alpha-alumina in R-3c, Zr substituting for Al paired with Mg substituting for Al, charge -1, spin 1/2, about C1 symmetry, nucleus: O with 3 Al at 1.80 to 1.95 Å and 1 Zr at 2.09 Å, 2.09 Å from the atom with the most spin by PBEsol on HSE06 geometries -> isotropic ¹⁷O hyperfine coupling a 2.14 MHz, axial ¹⁷O hyperfine coupling b (A∥ = a + 2b) -6.06 MHz, quadrupole coupling eQVzz/h of ¹⁷O 2.20 MHz, net spin on the atom (in its Voronoi cell) 0.069 electrons
rutile tin dioxide in P42/mnm, Mn substituting for Sn, μ_tot(q = +1) = 4 μB, μ_tot(q = 0) = 3 μB by HISS -> mass-weighted displacement ΔQ between the charge states (+1/0) 3.07 amu^½ Å, largest displacement of an atom between the charge states (+1/0) 0.18 Å
diffusion of the interstitial N along the coincidence interface of tetragonal WSi2(110) with Ta-terminated WC-type TaN(0001), matched at 4:9 surface cells, rotated by 0.2°, TaN strained by 3.1% and 2.3% by r²SCAN (remark: this method missed its lab check; an idealized interface) -> migration barrier (along [-111]) 2.42 eV, migration barrier (in the plane, perpendicular to [-111]) 2.60 eV, migration barrier in the easiest direction minus the bulk's 1.54 eV, migration barrier in the easiest direction minus the bulk's, plus the segregation energy -2.93 eV
Si4O5N2/Si(001) stack, O vacancy with added F (charge 0; spin moment 1 μB; 2.1 Å into the amorphous Si4O5N2 from the interface; nearest its centre are Si at 0.5 Å, O at 1.4 Å and O at 1.5 Å) in a stack by PBEsol on HSE06 geometries (remark: atoms' shifts narrowly missed their lab check; one small model of the interface) -> initial-state O 1s binding-energy shift caused by the defect (one atom 4.5 Å from the defect's centre) -0.15 eV, initial-state Si 2p binding-energy shift caused by the defect (one atom 4.6 Å from the defect's centre) 0.10 eV, initial-state O 1s binding-energy shift caused by the defect (one atom 5.0 Å from the defect's centre) -0.03 eV, initial-state Si 2p binding-energy shift caused by the defect (one atom 5.0 Å from the defect's centre) 0.19 eV, initial-state Si 2p binding-energy shift caused by the defect (one atom 5.1 Å from the defect's centre) -0.03 eV
bare (111) face of Cu2O, Si atom (in SiH3; bonded to 3 H, and to O and Cu of the surface) of reacted SiH4 (split into SiH3 (on Cu and O) and H (on Cu)), areal coverage of 0.81 per square nanometer by r2SCAN ΔSCF on r2SCAN+rVV10 geometries (remark: not checked against measurements; another termination may be more stable; the surface is metastable, as it has a lower form; includes a rearrangement of the slab; other products may be lower) -> core-level Si 2p3/2 binding-energy shift (relative to Si bonded to 4 H in gaseous SiH4) -0.74 eV, initial-state part of the Si 2p3/2 shift (relative to Si bonded to 4 H in gaseous SiH4) 1.63 eV, final-state (screening) part of the Si 2p3/2 shift (relative to Si bonded to 4 H in gaseous SiH4) -2.37 eV
c-boron nitride, Ni substituting for B, μ_tot(q = -1) = 2 μB, μ_tot(q = -2) = 1 μB by HISS (remark: this method missed its lab check) -> transition level above valence band (-1/-2) 5.62 eV, transition level below conduction band (-1/-2) 1.03 eV
amorphous In-Ga oxide (In:Ga = 1:5), Ga atom (neighbours O at 1.82, 1.86, 1.87 and 1.93 Å; nearest metal Ga at 2.88 Å; 2.46 Å from the defect) at interstitial H (charge +1; as a hydroxyl; nearest metals Ga at 2.5 Å, In at 2.6 Å, Ga at 2.6 Å, Ga at 2.7 Å and In at 2.8 Å) by HSE06 on r2SCAN geometries (remark: such values missed their lab check; a learned potential made the glass) -> quadrupole coupling C_Q of ⁷¹Ga 23.1 MHz, field-gradient asymmetry η 0.09
tantalum in Im-3m, substitutional Ti (Ta site) at the mixed-character 1/2⟨111⟩ dislocation with 71° between line and Burgers vector, dislocation with b = 1/2⟨111⟩ lying along ⟨111⟩ in the (110) slip plane, defect–image distance 8.5 Å along the line by RPBE on PBEsol geometries (remark: the same calculation in r2SCAN missed its lab check) -> binding energy to the dislocation (positive if they attract) 0.32 eV
2-atom Mo cluster on clean h-La2O3(0001), lowest-energy isomer identified, without surface reaction by rev-vdW-DF2 (remark: the same calculation in r2SCAN+rVV10 missed its lab check) -> binding energy per atom against isolated adatoms (positive if bound) 2.21 eV, energy to detach one atom as an isolated adatom 4.41 eV, energy per atom relative to the bulk metal 3.38 eV, binding energy per atom against free atoms (positive if bound) 3.38 eV
Se-doped 3C-SiC (F-43m) with 3.12% of the Si sites substituted (1.5×10²¹ cm⁻³), regular array of uncharged dopant atoms, r2SCAN-optimized cell of the undoped host, site point group -43m, spin-orbit effects omitted by TASK on r2SCAN geometries (remark: the same calculation in HSE06 missed its lab check; another form is close in energy, and other methods may prefer it; the mass is rough, as the band is strongly mixed) -> optical effective mass of the electrons 0.520 m_e, unscreened plasma energy 2.83 eV
4H-silicon carbide, Rh interstitial defect, 4H polytype, charge +2, spin 1/2, about Cs symmetry, nucleus: C with 4 Si at 1.91 to 2.01 Å and 1 Rh at 2.20 Å, 2.2 Å from the atom with the most spin, mean of 2 alike by r2SCAN on HSE06 geometries -> net spin on the atom (in its Voronoi cell) 0.012 electrons
H interstitial near the HfO2–Si(001) interface, 0.7 Å into the amorphous HfO2 from interface 1, the upper (001) face of Si against HfO2, bonded to 1 O at charge +1, bonded to 1 Hf + 1 Si at charge -1 by r²SCAN (remark: one site in one model; one charge is only metastable; its rebonding leaves an atom further out short of a bond; the same calculation in HSE06 missed its lab check) -> transition level above valence band of Si (0/-1) -0.11 eV
alpha-quartz silica, Hg substituting for Si, charge +1, spin 3/2, about C1 symmetry, nucleus: Si with 4 O at 1.60 to 1.67 Å, 1.67 Å from the atom with the most spin by PBEsol on HSE06 geometries (remark: a lower, rearranged state exists; the ground state is unsure; the isotropic part lacks core polarization) -> isotropic ²⁹Si hyperfine coupling a 10.7 MHz, axial ²⁹Si hyperfine coupling b (A∥ = a + 2b) -0.43 MHz
an extra Ni atom in amorphous In2O3, charge +2, Fermi level at mid-gap, mean over cells' lowest sites by HSE06 on r2SCAN geometries (remark: not checked against measurements; a learned potential made the glass; charge or spin leaves the guest in some cells; an electronic state is unsure; this method may prefer other sites) -> solution energy (against a free Ni atom) -6.16 eV
reaction Ir(CH2CHCHCH2)(Cp)* → Ir(CH2CHCCH2)(Cp)* + H* on Ir(211) precovered with 7.7 NH per nm², surface cell area 1.82 nm² by RPBE//rev-vdW-DF2 (remark: the barrier may be too high, as the path starts above the reactants' lowest state; the reactant is unbound in this method, so this means little) -> activation barrier from the adsorbed reactant 1.09 eV
B4 zinc oxide, Sb substituting for Zn, defect charge +2, spin moment 1 μB, 1×10²⁰ defects per cm³, 300 K, BTE-RTA, phonon-electron scattering not included by r2SCAN + T-matrix and Boltzmann transport (remark: this method missed its lab check on dopants that give free carriers; the defect's scattering is probably a little low; leaves out scattering by the defect's spin or reorientation) -> phonon frequency (below which 50% of the heat is carried) 3.0 THz, phonon mean free path (below which 50% of the heat is carried) 21 nm
Zn4SeS3 in P-43m, Bi on Se's site, an ordered alloy by r2SCAN with HSE06 band edges (remark: such peaks were too low in GaN; this method missed its lab check on levels) -> emission peak if radiative (hole capture at charge -1) 1.23 eV
amorphous Ga-Zn oxide (Ga:Zn = 2:1), 96 O atoms, defect-free, quenched sample 3 by HSE06 on r2SCAN geometries (remark: such values missed their lab check; a learned potential made the glass) -> mean size of the quadrupole coupling C_Q of ¹⁷O (over all) 4.82 MHz, mean size of the quadrupole coupling C_Q of ¹⁷O (over the 73 bonded to 3 metals) 5.25 MHz, mean size of the quadrupole coupling C_Q of ¹⁷O (over the 21 bonded to 4 metals) 3.21 MHz
HfSSe-on-HfS2 bilayer, AbC AbC stacked, with the HfSSe layer ordered S-Hf-Se upward, stacking listed bottom to top, anions in uppercase, layers strained to a common in-plane lattice constant by optB86b-vdW (remark: not checked against measurements) -> valence band maximum relative to the vacuum above -5.790 eV, conduction band minimum relative to the vacuum above -5.283 eV
diamond cubic silicon, substitutional Te impurity paired with a substitutional Sb impurity, μ_tot(q = +3) = 0 μB, μ_tot(q = +2) = 1 μB by HISS (remark: the pair isn't bound at some charges) -> mass-weighted displacement ΔQ between the charge states (+3/+2) 2.91 amu^½ Å, largest displacement of an atom between the charge states (+3/+2) 0.25 Å
trinickel silicide in Pm-3m, vacancy-mediated migration of Zn, replacing nickel, with a nickel-site vacancy as its partner by r²SCAN -> Bader charge of Zn (in the lowest state) 0.27 e, magnetic moment of Zn (in the lowest state) 0 μB, relaxation volume (in the lowest state) -0.2 Å³, shortest Zn-Ni distance (in the lowest state) 2.39 Å, shortest Zn-Si distance (in the lowest state) 2.53 Å
MgCl2(10-14) slab, ligand transfer Cl* + Hdmae → dmae* + HCl (dmae = 2-dimethylaminoethoxide), which hands dmae to a top Mg atom (originally bonded to 5 Cl), 1.56 nm² surface cell by HSE06-D3(BJ)//r2SCAN+rVV10 (remark: not checked against measurements) -> adsorption energy before reaction (negative if bound) -1.45 eV, reaction energy (from the separated reactants to the adsorbed products, before desorption) -0.65 eV, reaction energy (from the separated reactants to the separated products, in the surface's lowest form found) -0.61 eV
formation of CH3O* and H* from CH3OH* on the Rh(211) slab with EtCp preadsorbed at a surface density of 1.7 nm⁻², surface cell area 1.78 nm² by optB88-vdW//rev-vdW-DF2 (remark: the same calculation in rev-vdW-DF2 missed its lab check on clean surfaces' barriers; the clean surface's cell may differ in width) -> energy of the transition state less that on the clean surface, both relative to the gas 0.09 eV
lone Pt adatom on free-standing Cairo-pentagonal monolayer PdSe2 by HSE06 (remark: the same atoms are lower as another defect; depends on the cell's size; a hybrid suits the metal reservoir poorly; not checked against measurements) -> formation energy when neutral (from fcc Pt) 1.84 eV
bare Au(111), ordered monolayer of the phosphonic acid C6H2F5O3P (R-PO(OH)2 → RPO3H* + ½ H2, R = pentafluorophenyl), 3.92 molecules per nm², 2 per cell by rev-vdW-DF2 (remark: this kind of calculation missed its lab check; such tilts were far too large; without the herringbone reconstruction) -> mean tilt of the tails from the surface normal 12.5 degrees
GaAl7N8 in Cm, Ag on Ga's site, an ordered alloy by HSE06 (remark: a further charge may be stable) -> highest stable charge 1 e, lowest stable charge -2 e
hydrogen-passivated Si0.5Ge0.5(100)-2×1 surface with a single H bonded to every dimer atom, etch step (*Ge)(*Si)(*SiH)Ge(OH) + H2O(g) → (*Ge)(*SiH)Ge(OH)2 + *SiH (H2O breaking the Ge-Si back bond), at the Ge initially bonded to O (1.81 Å), Si (2.40 Å), Si (2.48 Å) and Ge (2.45 Å), breaking its 2.40 Å bond, 1.22 nm² cell by r2SCAN+rVV10 (remark: one random arrangement of the alloy) -> zero-point correction to the activation barrier (from the adsorbed state) -0.11 eV, zero-point correction to the transition-state energy (relative to the separated reactants) -0.04 eV, zero-point correction to the adsorption energy before reaction 0.07 eV, zero-point correction to the reaction energy (from the separated reactants to the product) 0.01 eV
amorphous In-Ga oxide (In:Ga = 1:1), O atom (bonded to 3 In; 2.45 Å from the defect) at an O vacancy holding two H (charge +2; as one H on metal and a hydroxyl; the missing O was bonded to 2 In and 2 Ga; nearest metals Ga at 2.0 Å, In at 2.3 Å, Ga at 2.3 Å, In at 3.0 Å and In at 3.3 Å) by r²SCAN (remark: not checked against measurements; a learned potential made the glass; without the cell's charged background, about 0.2 eV higher per unit of positive charge; with the core hole its sign may differ) -> initial-state O 1s binding-energy shift (relative to its element's mean in the defect-free film) -0.98 eV, initial-state O 1s binding-energy shift (relative to the same atom without the defect) 0.22 eV
gas-phase protolysis TaH3Cp2 + HI → TaH3CpI + CpH by ωB97X-D3(BJ) -> Ta-I distance (new bond in the first product) 2.63 Å, Ta-I Mayer bond order (new bond in the first product) 1.11, Hirshfeld charge on the Ta in the first product 0.32 e, H-C distance (new bond in the second product) 1.11 Å, H-C Mayer bond order (new bond in the second product) 0.92
gaseous AuCl2, name: gold dichloride by CCSD(T)//ωB97X-D3(BJ) -> adiabatic electron affinity 4.57 eV
a 4-layer stack of GaSe in AbbA BaaB AccA CaaC stacking, sites lettered from the bottom, anions in capitals by rev-vdW-DF2 (remark: not checked against measurements; sensitive to the choice of valence shells) -> spacing between the facing atomic planes of layers 1 and 2 (from the bottom) 3.254 Å, spacing between the facing atomic planes of layers 2 and 3 (from the bottom) 3.221 Å, spacing between the facing atomic planes of layers 3 and 4 (from the bottom) 3.255 Å
clean Ni(111), ordered monolayer of the phosphonic acid C18H39O3P (R-PO(OH)2 → RPO3H* + ½ H2, R = octadecyl), molecular coverage 4.81 nm⁻², 1 per periodic cell by rev-vdW-DF2 (remark: this kind of calculation missed its lab check; such changes were mostly too negative) -> change in work function on coating -1.39 eV